DFT results

Crystal	Symmetry	System	measured	Functional	Average electron effective mass [m_0]
Ge2 Sb1 Sc1 Te5	P3m1, #156	-	-	GLLB-SC	0.58
Bi1 K1 O6 Zr2	I-42m, #121	-	-	GGA-PBEsol	0.47
Hf1 N4 Sn1 Zn2	Pc, #7	-	-	GGA-PBE	0.21
alpha-trisilicon tetranitride	-	-	Si3N4 (amorphous): electron mass = 0.5 m_e (film, approximate value)	DFT-LDA	0.71
Al1 Ga7 P8	P-4m2, #115	(001) in-plane biaxial strain of +1.2%	-	GGA-PBEsol	0.32
zinc-blende gallium monophosphide	-	(110) in-plane biaxial strain of -2%	GaP (F-43m): electron mass = 0.334 m_e (n-type, cyclotron mass, B along [110], pulsed-field cyclotron resonance)	revPBE	0.38
Sc2GaAlO6	P-6m2	at 8 GPa	-	RPBE	0.61
Mo2 S7 Se1 W2	P3m1, #156	(0001) in-plane biaxial strain of -1%	-	GGA-PBEsol	0.57